Computed values

C6H9NO4 (P212121); r²SCAN+rVV10; ΔH$_f$: -0.46 eV atom⁻¹
tetragonal Ti$_{12}$PdIn$_3$ (P4/mmm, tetragonal); r²SCAN; ΔH$_f$: -0.19 eV atom⁻¹
monoclinic PbHgBr$_4$ (C2/m, monoclinic); r²SCAN+rVV10; ΔH$_f$: -0.75 eV atom⁻¹
rhombohedral Tl$_2$BaNp$_3$O$_{12}$ (R-3m, rhombohedral); r²SCAN; ΔH$_f$: -2.55 eV atom⁻¹
tetragonal TiTa$_3$Nb$_4$ (P4/mmm, tetragonal); r²SCAN; ΔH$_f$: 0.03 eV atom⁻¹
triclinic C$_5$H$_{10}$BrN$_3$O (P-1, triclinic); r²SCAN+rVV10; ΔH$_f$: -0.34 eV atom⁻¹
monoclinic La$_8$CoRh$_2$Au (P2/m, monoclinic); r²SCAN; ΔH$_f$: -0.41 eV atom⁻¹
monoclinic Ba$_3$SrAg (P2$_1$/m, monoclinic); r²SCAN; ΔH$_f$: -0.08 eV atom⁻¹
tetragonal In$_{12}$GaSn$_3$ (P4/mmm, tetragonal); r²SCAN; ΔH$_f$: 0.06 eV atom⁻¹
ScFe4Si2 (Pnnm); r²SCAN; ΔH$_f$: -0.39 eV atom⁻¹
orthorhombic AuHfN (Pmmn, orthorhombic); r²SCAN; ΔH$_f$: -1.24 eV atom⁻¹
Fe5RuAl6 (P2/m); r²SCAN; ΔH$_f$: -0.29 eV atom⁻¹
orthorhombic YRu$_2$RhB$_2$ (Cmmm, orthorhombic); r²SCAN; ΔH$_f$: -0.62 eV atom⁻¹
C24H34O6 (C2); r²SCAN+rVV10; ΔH$_f$: -0.22 eV atom⁻¹
tetragonal BaSrZn$_2$F$_8$ (I-4, tetragonal); r²SCAN; ΔH$_f$: -3.38 eV atom⁻¹
monoclinic CaCrO(PO$_4$) (C2/c, monoclinic); r²SCAN+U; ΔH$_f$: -2.81 eV atom⁻¹
MgMn3Pt12 (P4/mmm); r²SCAN; ΔH$_f$: -0.54 eV atom⁻¹
monoclinic C$_5$H$_3$BrO$_2$ (P2$_1$/c, monoclinic); r²SCAN+rVV10; ΔH$_f$: -0.24 eV atom⁻¹
triclinic C$_{16}$H$_{11}$BrN$_2$O$_3$ (P-1, triclinic); r²SCAN+rVV10; ΔH$_f$: -0.04 eV atom⁻¹
triclinic MnIn$_2$VCl$_6$ (P-1, triclinic); r²SCAN+U; ΔH$_f$: -1.34 eV atom⁻¹
tetragonal Ag$_6$CdTe$_4$ (I-42m, tetragonal); r²SCAN+rVV10; ΔH$_f$: -0.12 eV atom⁻¹
tetragonal HfRhAu (P4/nmm, tetragonal); r²SCAN; ΔH$_f$: -0.73 eV atom⁻¹
monoclinic C$_{14}$H$_{20}$N$_2$O$_4$ (C2/c, monoclinic); r²SCAN+rVV10; ΔH$_f$: -0.28 eV atom⁻¹
tetragonal Mn$_3$O$_2$F$_4$ (P4$_2$/mnm, tetragonal); r²SCAN+U; ΔH$_f$: -2.55 eV atom⁻¹